Calculated properties

compound & space group & method & formation enthalpy [eV atom⁻¹] \\
\hline
K2NiF4-type K₂FeF₄ & - & r2SCAN+U+rVV10 & -2.85 \\
rhombohedral MgMnO₃ & R3c & r2SCAN+U & -2.33 \\
Ca2Mn5Ga3 & I4/mmm & DFT-r2SCAN & -0.29 \\
rhombohedral LiYTe₂ & R3̄m & r2SCAN+rVV10 & -1.53 \\
δ-Ni₅Ga₃ & - & DFT-PBE & -0.37 \\
monoclinic Lu₂Co₃Si₅ & C2/c & DFT-r2SCAN & -0.70 \\
MnFe4Al8 & I-42m & DFT-r2SCAN & -0.23 \\
orthorhombic BaYCuTe₃ & Cmcm & DFT-PBE & -1.27 \\